Y2MnZrS6 in R3, neutral Zr-on-Y antisite (site 2 of 2), 30-atom cell | PBEsol+DMFT | largest lasting moment of a d shell in the paramagnet 4.753 μB | largest instantaneous moment of a d shell 4.780 μB
pyrite-type N2Pd, neutral V_{N}, 48-site supercell, μ_Pd at the Pd-rich limit | vdW-DF2 (remark: doubtful: it includes the strain energy of another functional's geometry) | formation energy 2.22 eV
FeLa2NaO6 in R-3, No. 148, Mn_{Fe}, 1 out of 4 | hybrid DFT (HSE06) (remark: doubtful: the cell isn't fully relaxed) | substitution energy 0.07 eV
AtBi in C2/m, No. 12, Pb_{Bi} (5-fold site), 1 out of 12 | r2SCAN+rVV10 (remark: doubtful: the moment doesn't fit the electron count, so bands are partly filled on this k-mesh) | net spin moment of the cell 0.783 μB | largest spin moment on one atom 0.215 μB
AlCGe6Si6 in P1, No. 1, dopants on mutually distant sites | GFN1-xTB (tight binding) | interaction energy of the pair (negative for attraction) -0.060 eV
C2GaInV4 in P-6m2, No. 187, (11-20) face, 4.4 Å thick layer | DFT (r2SCAN) (remark: doubtful) | density of states within about 0.2 eV of the Fermi level 0.414 states/eV per atom
HfLuO5Sc in Cmc2_1, No. 36, Zr_{Hf}, 1 out of 4 | vdW-DF-C09 | computed widest gap near the Fermi level 4.501 eV | computed gap between filled and empty levels 4.501 eV
Bi6CeLa2Sn3 in C2/m, No. 12 | rMS-RPBEl (remark: doubtful: it includes the strain energy of another functional's geometry) | formation energy -0.57 eV per atom
As3Ga3In5Sb5 in Cm, No. 8 | DFT (r2SCAN) | lattice constant a 28.97 Å | lattice constant b 4.401 Å | lattice constant c 7.637 Å
Nb2Ru in P-3m1, No. 164, (10-10) face, 15.6 Å thick layer | DFT (LDA) | work function 4.20 eV
La2RhSn4 in Amm2, No. 38, (110) face, 8.1 Å thick layer | DFT (r2SCAN) | work function 3.56 eV
Al3Sc5 in I4/mmm, No. 139, (100) face, 6.5 Å thick layer | DFT-PBEsol | computed band gap 0.00 eV
Nb7O9Sr in P4/mmm, No. 123, neutral V_{Nb} (site 1 of 3), 34 atoms per supercell, pure elements as reference | MACE-MPA-0 (machine-learned potential) | formation energy 1.69 eV
Mo2NbS10Ta2 in P1, No. 1, Sb_{S} (site 5 of 10), 1 out of 20 | r2SCAN+D3(BJ) | density of states within about 0.4 eV of the Fermi level 0.391 states/eV per atom
Ag2SSe5Ta2 in Cm, No. 8 | DFT (LDA) (remark: doubtful: it includes the strain energy of another functional's geometry) | formation energy -0.55 eV per atom
Pt2In3 in P-3m1, Bi substituting for In (6-fold site), 1 in 18 | DFT (r2SCAN) | density of states within about 0.4 eV of the Fermi level 0.264 states/eV per atom
Sc3PtGa5 in P-62m, (10-10) surface, 5.7 Å film | PET-OMat-S (machine-learned potential) | surface energy 1.31 J/m²
Cu8Ni2RhRu in I4/mmm, No. 139 | hybrid DFT (HSE06) (remark: doubtful) | formation energy 0.09 eV per atom
La4Pd2Sn5 in C2/m, No. 12, (110) face, 4.3 Å thick layer | PET-OMAD-S (machine-learned potential) | surface energy 1.03 J/m²
InO3Sb in R-3, No. 148, nanosheet, 1 ML | r2SCAN+D3(BJ) | mean electron effective mass 0.75 electron masses
N6NbTi3Zr2 in P3m1, No. 156, Bi_{Zr} (site 1 of 2), 1 out of 8 | DFT (LDA) | density of states within about 0.4 eV of the Fermi level 0.393 states/eV per atom
Ga5N2P2Sb in Cm, No. 8, neutral Ga_{N} (1-fold site), 30 atoms per supercell, pure elements as reference | PET-MAD-S 1.6 (machine-learned potential) (remark: doubtful: a label or description may not fit the structure that was computed) | formation energy 0.63 eV
α-O4TeV in P2_1/c, No. 14, (001) face, 6.0 Å thick layer | PBEsol+DMFT | largest lasting moment of a d shell in the paramagnet 1.020 μB | largest instantaneous moment of a d shell 1.618 μB
As3Ga6NP2 in Pm, No. 6, Zn_{Ga} (site 6 of 6), 1 out of 12 | hybrid DFT (HSE06) (remark: doubtful: it includes the strain energy of another functional's geometry) | substitution energy 1.07 eV
AgBrO2Sr2 in R-3m, No. 166, (11-20) face, 6.0 Å thick layer | hybrid DFT (HSE06) | computed band gap 3.14 eV
Cs2MgSnTe4 in I-42m, No. 121, (100) face, 13.6 Å thick layer | N12-SX (remark: doubtful: it includes the strain energy of another functional's geometry) | surface energy 0.15 J/m²
CrSeI in Pmmn, sheet, 1 layer | hybrid DFT (HSE06) | net magnetic moment 1.00 μB per atom
La2RuSi in R3m, No. 160, neutral B_{i}, 28 atoms per supercell, pure elements as reference | hybrid DFT (HSE06) (remark: doubtful: it includes the strain energy of another functional's geometry) | formation energy 0.71 eV
CoGe2Nb in P4/nmm, No. 129, (100) face, 5.5 Å thick layer | DFT-PBEsol | density of states within about 0.2 eV of the Fermi level 0.770 states/eV per atom
CoGeNi in Pmc2_1, No. 26, (110) face, 10.0 Å thick layer | r2SCAN+rVV10 | work function 4.84 eV
LaO2SbY in I4mm, No. 107, (100) face, 9.8 Å thick layer | DFT-PBEsol | computed band gap 0.00 eV
MgPd5PtSc in I2_12_12_1, No. 24 | HSEsol | computed band gap 0.00 eV